{"compound": "MgRh6As4", "space_group": "P-6m2", "method": "r²SCAN", "states at the Fermi level per eV per atom of its element (Rh 4d)": 0.56, "states at the Fermi level per eV per atom of its element (As 4s)": 0.047, "states at the Fermi level per eV per atom of its element (As 4p)": 0.25}
{"compound": "Hf-Ti-Co-Ni compound HfTiCoNi", "space_group": "F-43m", "method": "r²SCAN", "mean Bader charge (Hf) [e]": 1.37, "mean Bader charge (Ti) [e]": 1.29, "mean Bader charge (Co) [e]": -1.30, "mean Bader charge (Ni) [e]": -1.37}
{"compound": "Hg3GeS2F6", "space_group": "P-3m1", "method": "r2SCAN+rVV10", "mean Bader basin volume (Hg) [Å³]": 25.7, "mean Bader basin volume (Ge) [Å³]": 5.4, "mean Bader basin volume (S) [Å³]": 23.7, "mean Bader basin volume (F) [Å³]": 14.0}
{"compound": "Cs2B12Br12", "space_group": "R-3", "method": "r2SCAN+rVV10", "energy of formation [eV per atom]": -0.77}
{"compound": "Sc-Sn compound ScSn", "space_group": "Cmcm", "method": "r²SCAN", "states at the Fermi level [per eV per atom]": 0.57}
{"compound": "Mn3O4F2", "space_group": "P2_1/c", "method": "r2SCAN+U shifted to the HSE06 gap", "refractive index at long wavelengths": 2.61, "electronic permittivity": 6.80, "refractive index at 589 nm": 4.09, "birefringence at long wavelengths": 0.242, "birefringence at 589 nm": 2.592, "onset of direct absorption at 1 per μm [eV]": 1.86}
{"compound": "tetragonal LaVO4", "space_group": "I41/amd", "method": "r2SCAN shifted to the HSE06 gap", "refractive index at 589 nm (across c)": 1.99, "refractive index at 589 nm (along c)": 2.17}
{"compound": "RbRu(NH3)6(ClO4)2Cl2", "space_group": "R-3", "method": "r2SCAN+rVV10 shifted to the HSE06 gap", "onset of direct absorption at 1 per μm [eV]": 4.57, "calculated onset above band gap [eV]": 1.79, "onset of direct absorption at 10 per μm [eV]": 8.24, "direct absorption at 589 nm [per μm]": 0.00, "efficiency of an ideal solar cell 0.5 μm thick by direct absorption [%]": 0.2}